Simulation summary

Task: estimate the PBEsol result for Na4BaP2 in R-3m.
Answer: bulk modulus B_0 31 GPa

Q: What does PBEsol give for RhSc2AlS6 in R-3?
A: The bulk modulus B_0 is 77 GPa.

Task: estimate the PBEsol result for CaLa2Se4 in Fd-3m.
Answer: bulk modulus B_0 46 GPa

Q: What does PBEsol give for RhLiCu4 in F-43m?
A: The bulk modulus B_0 is 140 GPa.

Task: estimate the PBEsol result for Ca3Lu4O9 in R32.
Answer: bulk modulus B_0 132 GPa

Q: What does PBEsol give for IrNi2Ag in R-3m?
A: The bulk modulus B_0 is 218 GPa.

Q: What does SevenNet-l3i5 (machine-learned potential) give for Ba3GeO5 in P-43m?
A: The bulk modulus B_0 is 71 GPa.

Task: estimate the HSE06 result for ZrW2Mo5 in I4/mmm.
Answer: bulk modulus B_0 262 GPa

Q: What does PBEsol give for ordered Al0.5Ga0.5P0.5Sb0.5 in Pmc2_1?
A: The bulk modulus B_0 is 66 GPa.

Q: What does PET-OMAD-S (machine-learned potential) give for BeAg2I2Br2 in Fmm2?
A: The bulk modulus B_0 is 17 GPa.

Task: estimate the PBEsol result for Ti4Ga2CN in P-3m1.
Answer: bulk modulus B_0 158 GPa

Q: What does PBEsol give for Ta3TiW4 in P4/mmm?
A: The bulk modulus B_0 is 245 GPa.